DFT results

Crystal	Symmetry	Functional	Remark	Alloy formation enthalpy from the Imma parent compounds ScZr₂NbC₄ and ScTi₂NbC₄ [meV per atom]
ordered ScZr₀.₅Ti₁.₅NbC₄	C2/m, no. 12	HSE12s+SOC	doubtful: it includes the strain energy of another functional's geometry	31.12